DFT results

Calculations on Pt/Mo(211) (single adatom) with r2SCAN+rVV10 (remark: the slab's magnetism may be an artefact) yield a distance to the nearest Mo atom (at its lowest site) of 2.55 Å, a height above the clean surface's outermost atom (at its lowest site) of 1.18 Å, a Bader charge (at its lowest site) of -0.97 e and a magnitude of its Hirshfeld spin moment (at its lowest site) of 0.00 μB.